Calculated properties

According to MACE-MPA-0 (machine-learned potential), NiAgCu2 (#139) has a V/N of 13 Å³/atom.

According to SCAN, ordered Zn0.5Hg0.5Se (#115) has a V/N of 26 Å³/atom.